Computed values

- the reaction MoOCl4* → MoCl4* + O* on Mo(321) precovered with 7.2 CH3 per nm², 1.11 nm² cell: optB88-vdW//rev-vdW-DF2 (remark: the same calculation in rev-vdW-DF2 missed its lab check on clean surfaces' barriers; the barrier may be too high, as the path starts above the reactants' lowest state; the layer rearranges into a higher form than its reference, and a lower one may exist; the search may have missed a lower arrangement of the layer; the clean surface's value is doubtful) transition-state energy relative to that on the clean surface, both referenced to the gas phase 4.99 eV